Computed values

With transition-state theory on rev-vdW-DF2//r2SCAN+rVV10, we obtain for the reaction Hf(NMe2)4 → C8H23HfN4* + H* (by C-H scission; Hf(NMe2)4 = tetrakis(dimethylamido)hafnium) at a full inhibitor layer of imidazole (bound by imidazole → C3H3N2* + ½ H2; 6.1 per nm²) on bare W(110) (1.48 nm² cell, gas at 10 Pa) (remark: not checked against measurements; from a constrained structure, not a true saddle; the final products' energy is unknown; the inhibitors move aside, over an unknown barrier; with estimated vibrations) a log10 of the net rate per site in s⁻¹ at 150 °C, ignoring competing reactions of -37.8, a log10 of the net rate per site in s⁻¹ at 250 °C, ignoring competing reactions of -31.9 and a log10 of the net rate per site in s⁻¹ at 350 °C, ignoring competing reactions of -27.8.
With HSE06-D3(BJ)//r2SCAN+rVV10, we obtain for the reaction [C6H6N]H* + Hf(NMe2)4 → [C6H6N]Hf(NMe2)3* + HNMe2 (Hf(NMe2)4 = tetrakis(dimethylamido)hafnium) at a full inhibitor layer of aniline (bound by aniline → aniline*; 0.9 per nm²) on amorphous Al2O3 bearing 7.2 fluorine atoms per square nanometer (1.11 nm² cell) (remark: not checked against measurements; one patch of a glass that a learned potential made; the slab has a lower form) an E(adsorbed products) − E(separated reactants) of -1.51 eV and a reaction energy from the separated reactants to the separated products of -0.66 eV.
With transition-state theory on r2SCAN+rVV10, we obtain for bis(ethylcyclopentadienyl)ruthenium adsorbed on a full inhibitor layer of aniline (bound by aniline → C6H6N* + ½ H2; 2.4 per nm²), less one molecule per cell, on Ta(110) (clean surface) (1.23 nm² cell, gas at 10 Pa) (remark: not checked against measurements; with estimated vibrations) a log10 of the fractional coverage of physisorbed or chemisorbed intact molecules in equilibrium with the gas at 250 °C, not counting reactions of 0.0.
Calculations on the reaction [C4H9S]* + Ru(tmm)(CO)3 → [C4H9S]Ru(tmm)(CO)2* + CO (Ru(tmm)(CO)3 = tricarbonyl(trimethylenemethane)ruthenium) at a full inhibitor layer of butanethiol (bound by BuSH + OH* → C4H9S* + H2O; 4.1 per nm²), less one molecule per cell, on amorphous MoO3 with 4.1 OH per nm² (a model of molybdenum's native oxide) (1.46 nm² cell) with rev-vdW-DF2//r2SCAN+rVV10 (remark: not checked against measurements; one patch of a glass that a learned potential made) yield an E(adsorbed products) − E(separated reactants) of 0.69 eV and a reaction energy from the separated reactants to the separated products of 0.52 eV.
Calculations on the reaction Ru(PhEt)(Et-chd) → C16H21Ru* + H* (by C-H scission; Ru(PhEt)(Et-chd) = (1-ethyl-1,4-cyclohexadiene)(ethylbenzene)ruthenium) on TiN(111), with a full layer of O in the places of the next N, and H on one O in three (0.93 nm² cell, gas at 10 Pa) with transition-state theory on optB88-vdW//r2SCAN+rVV10 (remark: r2SCAN+rVV10 missed its lab check on sticking probabilities; crowded by its periodic images; with estimated vibrations) yield a log10(k/s⁻¹) from the adsorbed state at 250 °C of -19.6.
Calculations on the reaction HfCl4 → HfCl3* + Cl* at a full inhibitor layer of butanethiol (bound by BuSH + OH* → C4H9S* + H2O; 5.8 per nm²) on hydroxylated (0001) surface of hexagonal La2O3 with 10.0 OH groups per nm² (1.20 nm² cell, gas at 10 Pa) with transition-state theory on rev-vdW-DF2//r2SCAN+rVV10 (remark: not checked against measurements; an unconfirmed saddle; the inhibitors move aside, over an unknown barrier; the slab has a lower form; the surface has many forms, and lower ones may exist; with estimated vibrations) yield a log10(k/s⁻¹) from the adsorbed state at 250 °C of -13.1.
With transition-state theory on HSE06-D3(BJ)//r2SCAN+rVV10, we obtain for H2O adsorbed on a full inhibitor layer of (dimethylamino)dimethyl(octyl)silane (bound by SiMe2(nOct)(NMe2) + H* → SiC10H23* + C2H7N; 2.8 per nm²) on amorphous SiO2 with 4.1 OH per nm² (1.45 nm² cell, gas at 10 Pa) (remark: r2SCAN+rVV10 missed its lab check on layers' densities and losses; one patch of a glass that a learned potential made; the reference surface relaxed to a lower form; the slab has a lower form) a log10 of the fractional coverage of physisorbed or chemisorbed intact molecules in equilibrium with the gas at 250 °C, not counting reactions of -8.3.
Calculations on the reaction N-H* + Ru(dmbd)(CO)3 → N-Ru(CO)3(dmbd·H)* (Ru(dmbd)(CO)3 = tricarbonyl(2,3-dimethylbutadiene)ruthenium) on a-Si2N2O with mixed termination (1.7 NH2 + 3.4 OH + 3.4 NH per nm²) (1.18 nm² cell, gas at 10 Pa) with transition-state theory on ωB97M-V//r2SCAN+rVV10 (remark: r2SCAN+rVV10 missed its lab check on sticking probabilities; a lower path may exist; its edge-sharing tetrahedra may be unusually reactive; one patch of a glass that a learned potential made; the product can fall back, so it assumes a further step that takes 1 s; the slab has a lower form; with estimated vibrations) yield a log10 of the net rate per site in s⁻¹ at 150 °C, ignoring competing reactions of -23.4, a log10 of the net rate per site in s⁻¹ at 250 °C, ignoring competing reactions of -21.7, a log10 of the net rate per site in s⁻¹ at 350 °C, ignoring competing reactions of -20.6 and a log10 of the net rate per site in s⁻¹ at 450 °C, ignoring competing reactions of -19.7.